Calculated properties

* BaHgS2 (Pmc21), on the r2SCAN+rVV10 structure: G0W0@r²SCAN, plus r²SCAN's shift by spin-orbit coupling calculated least direct gap 2.27 eV
* EuBa2SbO6 (Fm-3m): PBE0 formation energy -2.58 eV/atom